Task: estimate the TASK result for S-decorated O vacancy near the interface of amorphous La$_2$O$_3$ on amorphous SiO$_2$ (0.5 angstroms inside the La$_2$O$_3$ (amorphous) from interface 1) (remark: one site in one model; includes a wider rearrangement of the stack; its depth differs with its charge; the same calculation in HSE06 missed its lab check).
Answer: (0/-2) charge transition level above the VBM of amorphous La$_2$O$_3$ 3.64 eV